{"compound": "InBi", "space_group": "P4/nmm, no. 129", "system": "+2.25% shear strain between [100] and [001]", "method": "PBEsol", "avg. Fermi velocity vF [10⁵ m/s]": 6.512, "total energy per atom referenced to zero strain [meV/atom]": 1.458, "σ_shear [GPa]": 0.692}
{"compound": "MgPt2In", "space_group": "P4/mmm, no. 123", "method": "MS2", "remark": "doubtful", "avg. Fermi velocity vF [10⁵ m/s]": 9.612}